First-principles data

CoAuSn4 (P4/mmm), (101) surface, 14.8 Å film
functional: r²SCAN
surface energy per unit area: 0.51 J m-2

NiZrGeAs (P4/nmm), (100) surface plane, 3.7 Å thin film
functional: HSE06
remark: doubtful: it includes the strain energy of another functional's geometry
surface energy per unit area: 1.41 J m-2

ordered Cd0.2Hg0.8S0.4Se0.6 (Imm2), (100) surface plane, 8.5 Å thin film
functional: HISS
remark: doubtful: it includes the strain energy of another functional's geometry
surface energy per unit area: 0.23 J m-2

Sc4Ge2O (I4/mmm), (100) surface plane, 8.3 Å thin film
functional: LDA
remark: doubtful: it includes the strain energy of another functional's geometry
surface energy per unit area: 1.48 J m-2

CeOsSi3 (I4mm), (100) surface plane, 12.5 Å thin film
functional: GGA-PBEsol
surface energy per unit area: 1.69 J m-2

Mo4InGeC2 (P-6m2), (11-20) surface, 6.2 Å film
functional: r²SCAN
surface energy per unit area: 2.15 J m-2

RhCoZnAl (F-43m), (110) surface plane, 6.2 Å thin film
functional: LDA
remark: doubtful: it includes the strain energy of another functional's geometry
surface energy per unit area: 2.62 J m-2

SrIrNiZn (R3m), (11-20) surface, 6.3 Å film
functional: HSEsol
remark: doubtful: it includes the strain energy of another functional's geometry
surface energy per unit area: 1.49 J m-2

Pd4NiIn5 (P4/mmm), (110) surface plane, 9.0 Å thin film
functional: PET-OMat-S (machine-learned potential)
surface energy per unit area: 0.75 J m-2

YRhAu2 (I-4m2), (100) surface, 12.5 Å film
functional: r2SCAN+SOC
remark: doubtful: it includes the strain energy of another functional's geometry
surface energy per unit area: 1.44 J m-2

Ta2Pd3 (I4/mmm), (110) surface plane, 7.9 Å thin film
functional: r2SCAN+SOC
remark: doubtful: it includes the strain energy of another functional's geometry
surface energy per unit area: 2.33 J m-2

Cs2TcF6 (P-3m1), (11-20) surface plane, 12.4 Å thin film
functional: r²SCAN
surface energy per unit area: 0.31 J m-2

HfVGe (P4/nmm), (001) surface plane, 7.2 Å thin film
functional: GGA-PBEsol
surface energy per unit area: 2.43 J m-2

HfAuCuIn (F-43m), (110) surface plane, 4.6 Å thin film
functional: optB88-vdW
remark: doubtful: it includes the strain energy of another functional's geometry
surface energy per unit area: 1.14 J m-2

ZnV2O6 (zinc metavanadate) (Amm2), (110) surface plane, 7.4 Å thin film
functional: vdW-DF-cx
remark: doubtful: it includes the strain energy of another functional's geometry
surface energy per unit area: 0.39 J m-2

TiTaZnC (R3m), (11-20) surface plane, 4.6 Å thin film
functional: GGA-PBEsol
surface energy per unit area: 2.63 J m-2

Rh2ZnSn4 (R-3m), (10-11) surface plane, 7.4 Å thin film
functional: r2SCAN+D3(BJ)-ATM
surface energy per unit area: 0.98 J m-2

BaPt3As (Cmcm), (100) surface, 12.7 Å film
functional: r2SCAN+SOC
remark: doubtful: it includes the strain energy of another functional's geometry
surface energy per unit area: 0.85 J m-2

SrMg4Ag2 (P4_2/mnm), (001) surface plane, 9.1 Å thin film
functional: r²SCAN
surface energy per unit area: 0.81 J m-2

LuAgSn (P6_3mc), (11-20) surface plane, 9.2 Å thin film
functional: r²SCAN
surface energy per unit area: 1.22 J m-2

AuAl (P4/nmm), (100) surface, 10.6 Å film
functional: r2SCAN+SOC
surface energy per unit area: 1.12 J m-2

NpRu2Si2 (I4/mmm), (100) surface, 4.1 Å film
functional: SevenNet-0 (machine-learned potential)
surface energy per unit area: 1.33 J m-2

ordered CaIrGa0.5Al0.5 (C2/c), (001) surface plane, 6.2 Å thin film
functional: BLYP
remark: doubtful: it includes the strain energy of another functional's geometry
surface energy per unit area: 0.92 J m-2

SnBiSe3 (P2_1/m), (010) surface plane, 8.1 Å thin film
functional: r2SCAN+SOC
remark: doubtful: it includes the strain energy of another functional's geometry
surface energy per unit area: 0.19 J m-2

Ag4SiSe4 (Cm), (010) surface plane, 8.8 Å thin film
functional: r²SCAN
surface energy per unit area: 0.23 J m-2

BeZn4S3Te2 (R3m), (11-20) surface plane, 3.9 Å thin film
functional: PET-OMat-S (machine-learned potential)
surface energy per unit area: 0.09 J m-2

Y2Ni2Cu3 (C2/m), (100) surface plane, 13.2 Å thin film
functional: BEEF-vdW
remark: doubtful: it includes the strain energy of another functional's geometry
surface energy per unit area: 1.10 J m-2

V3Cu (Cmmm), (010) surface plane, 3.9 Å thin film
functional: r²SCAN
surface energy per unit area: 2.38 J m-2

Sc2In3 (P4/m), (100) surface plane, 3.5 Å thin film
functional: PET-OMAD-S (machine-learned potential)
surface energy per unit area: 1.14 J m-2

AgAuPdSn (F-43m), (110) surface plane, 4.6 Å thin film
functional: HISS
remark: doubtful: it includes the strain energy of another functional's geometry
surface energy per unit area: 0.79 J m-2

KRhTe2 (P-3m1), (10-10) surface, 14.1 Å film
functional: r2SCAN+D3(BJ)
surface energy per unit area: 0.59 J m-2

K2AuAgO4 (Amm2), (010) surface plane, 6.4 Å thin film
functional: HSE06
surface energy per unit area: 0.21 J m-2